{"compound": "TlPSSe2", "space_group": "No. 71", "method": "r2SCAN", "remark": "doubtful", "hole effective mass m_h* harmonically averaged over directions [m_0]": 0.925}
{"compound": "Te4SbAs3I4", "space_group": "Cm", "method": "LDA", "hole effective mass m_h* harmonically averaged over directions [m_0]": 0.539}